Computed values

crystal, symmetry, case, theory, DOS near E_F (about ±0.4 eV) [states/eV per atom], degree of spin polarisation around E_F [%], net μ_spin per cell [Bohr magnetons], largest local spin magnetic moment μ_spin [Bohr magnetons]
ordered Ta0.25Nb0.75Co2, "P3m1, trigonal", "neutral Co-site vacancy (site 1 of 4), 36-atom cell", DFT (PBEsol), 1.457, -8.40, 7.738, 0.808